## individual nickel atom adsorbed on the (0001) surface of cobalt under an equibiaxial compressive strain of 1.5%
RPBE results
nearest Co neighbor distance in the transition-state geometry of the most favorable hop: 2.27 Å
height h at the TS of the most favorable hop, above the top atom of the clean surface: 1.82 Å
Bader charge at the saddle point for the most favorable hop: -0.02 e
abs(m_s) of the adatom from Hirshfeld partitioning, saddle point of the lowest-barrier hop: 0.93 Bohr magnetons